We ran r²SCAN + T-matrix and Boltzmann transport on substitutional Zn on the In site in c-In2O3 (C2-symmetric In site, charge +3, 2 unpaired electrons, no free-carrier scattering, 1e20 defects/cm³) (remark: this method missed its lab check on dopants that give free carriers; the defect's scattering is probably a little low; leaves out scattering by the defect's spin or reorientation; rough, as an atom is too loosely held to be harmonic; sensitive to a small gap between the defect's levels) and found that its average phonon-defect relaxation rate 1/τ at 0.5 THz, force-constant change only is 8.2 ns⁻¹, its average phonon-defect relaxation rate 1/τ at 1 THz, force-constant change only is 210 ns⁻¹, its average phonon-defect relaxation rate 1/τ at 1.5 THz, force-constant change only is 41 ns⁻¹, its average phonon-defect relaxation rate 1/τ at 2 THz, force-constant change only is 33 ns⁻¹, its average phonon-defect relaxation rate 1/τ at 3 THz, force-constant change only is 110 ns⁻¹ and its average phonon-defect relaxation rate 1/τ at 4 THz, force-constant change only is 110 ns⁻¹.

When an interstitial Fe atom in monoclinic ZrO2 (charge +3, 3 unpaired electrons, no free-carrier scattering, 1e20 defects/cm³) is calculated with r²SCAN + T-matrix and Boltzmann transport (remark: this method missed its lab check on dopants that give free carriers; the defect's scattering is probably a little low; leaves out scattering by the defect's spin or reorientation; the host's anharmonic force constants fit less well than usual), the average phonon-defect relaxation rate 1/τ at 1.5 THz, force-constant change only is 5.5 ns⁻¹, the average phonon-defect relaxation rate 1/τ at 2 THz, force-constant change only is 15 ns⁻¹, the average phonon-defect relaxation rate 1/τ at 3 THz, force-constant change only is 58 ns⁻¹, the average phonon-defect relaxation rate 1/τ at 4 THz, force-constant change only is 120 ns⁻¹, the average phonon-defect relaxation rate 1/τ at 6 THz, force-constant change only is 170 ns⁻¹ and the average phonon-defect relaxation rate 1/τ at 8 THz, force-constant change only is 190 ns⁻¹.

We ran PBEsol (partly with r²SCAN force constants) + T-matrix and Boltzmann transport on substitutional Fe on the B site in cubic BN (F-43m, cubic) (charge -2, 3 unpaired electrons, no free-carrier scattering, 1e20 defects/cm³) (remark: the same calculation in r2SCAN missed its lab check on dopants that give free carriers; the defect's scattering is probably a little low; leaves out scattering by the defect's spin or reorientation; from a small supercell, whose images affect the defect strongly) and found that its average phonon-defect relaxation rate 1/τ at 3 THz, force-constant change only is 0.17 ns⁻¹, its average phonon-defect relaxation rate 1/τ at 4 THz, force-constant change only is 0.58 ns⁻¹, its average phonon-defect relaxation rate 1/τ at 6 THz, force-constant change only is 3.6 ns⁻¹, its average phonon-defect relaxation rate 1/τ at 8 THz, force-constant change only is 18 ns⁻¹, its average phonon-defect relaxation rate 1/τ at 12 THz, force-constant change only is 250 ns⁻¹ and its average phonon-defect relaxation rate 1/τ at 16 THz, force-constant change only is 160 ns⁻¹.

When substitutional N on the O site in ZnO (neutral, 1 unpaired electron, 1e20 defects/cm³) is calculated with r²SCAN + T-matrix and Boltzmann transport (remark: this method missed its lab check; leaves out scattering by the defect's spin or reorientation; the change in the bonds probably reaches beyond the atoms calculated; the longest shear waves are probably too slow), the average phonon-defect relaxation rate 1/τ at 0.5 THz, force-constant change only is 0.049 ns⁻¹ and the average phonon-defect relaxation rate 1/τ at 1 THz, force-constant change only is 0.56 ns⁻¹.

We ran HSE06 (partly with r²SCAN force constants) + T-matrix and Boltzmann transport on Nb on In's site in zinc-blende InAs (F-43m) (charge +1, 1 unpaired electron, no free-carrier scattering, 1e20 defects/cm³) (remark: the same calculation in r2SCAN missed its lab check on dopants that give free carriers; the defect's scattering is probably a little low; leaves out scattering by the defect's spin or reorientation; from a small supercell, whose images affect the defect strongly) and found that its average phonon-defect relaxation rate 1/τ at 0.5 THz, force-constant change only is 0.10 ns⁻¹, its average phonon-defect relaxation rate 1/τ at 1 THz, force-constant change only is 3.8 ns⁻¹, its average phonon-defect relaxation rate 1/τ at 1.5 THz, force-constant change only is 38 ns⁻¹ and its average phonon-defect relaxation rate 1/τ at 2 THz, force-constant change only is 50 ns⁻¹.

When substitutional C on the Be site in alpha-BeO (charge -2, C relaxed off the site, like an interstitial beside a vacancy, no free-carrier scattering, 1e20 defects/cm³) is calculated with r²SCAN + T-matrix and Boltzmann transport (remark: this method missed its lab check on dopants that give free carriers; the defect's scattering is probably a little low), the average phonon-defect relaxation rate 1/τ at 3 THz, force-constant change only is 4.8 ns⁻¹, the average phonon-defect relaxation rate 1/τ at 4 THz, force-constant change only is 24 ns⁻¹, the average phonon-defect relaxation rate 1/τ at 6 THz, force-constant change only is 250 ns⁻¹, the average phonon-defect relaxation rate 1/τ at 8 THz, force-constant change only is 210 ns⁻¹, the average phonon-defect relaxation rate 1/τ at 12 THz, force-constant change only is 200 ns⁻¹ and the average phonon-defect relaxation rate 1/τ at 16 THz, force-constant change only is 210 ns⁻¹.